{"formula": "gas-phase silylation reaction SiHCl3 + Si2H6 → SiH3SiCl3 + SiH4", "xc": "ωB97M-V//ωB97X-D3(BJ)", "remark": "not checked against measurements", "ΔH_r(T = 298 K) [kJ/mol]": -3.2, "Δ_rG(100 °C, 1 bar) [kJ/mol]": 1.0, "Δ_rG(200 °C, 1 bar) [kJ/mol]": 2.6, "Δ_rG(300 °C, 1 bar) [kJ/mol]": 4.3, "Δ_rG(400 °C, 1 bar) [kJ/mol]": 6.1}